First-principles data

| compound | symmetry | theory | result |
|---|---|---|---|
| Sc5Ru4Pd | P4/mmm | DFT (r2SCAN) | C11 258 GPa; C12 88.8 GPa; C13 89.4 GPa; C33 249 GPa; C44 44.7 GPa; C66 48.6 GPa |
| Y2CuSi3 | P6/mmm | DFT (r2SCAN) | interband imaginary permittivity ε″ at 0.5 eV 27; interband imaginary permittivity ε″ at 0.75 eV 14; interband imaginary permittivity ε″ at 1 eV 14; interband imaginary permittivity ε″ at 1.25 eV 19; interband imaginary permittivity ε″ at 1.5 eV 23; interband imaginary permittivity ε″ at 2 eV 25 |
| Nb5N6 | P63/mcm | DFT (r2SCAN) | compression modulus 288 GPa |
| Ca3Au8Bi | P3m1 | DFT (r2SCAN) | bulk resistivity times mean free path along the axis where the product is largest 30.3 ×10⁻¹⁶ Ω m² |